Computed values

We ran r²SCAN+rVV10 on Fm$\bar{3}$m K$_{2}$SnCl$_{6}$(111) on an Immm Rb$_{2}$PtS$_{2}$(011) substrate and found that its work per unit area to separate the interface into two free surfaces is 0.397 J/m^2, its shortest nearest-neighbour distance across the interface is 3.18 angstrom and its interface dipole potential is 1.71 eV.
We ran r²SCAN+rVV10 on a film of Zr(0001) on La$_{2}$O$_{3}$(0001) (remark: this method failed a lab check: a work of adhesion's change between two substrates) and found that its reversible work per unit area to separate the interface into two free surfaces is 1.71 J/m^2, its work of adhesion (capped at twice the metal surface energy) is 1.71 J/m^2 and its contact angle (CA) is 97.1 deg.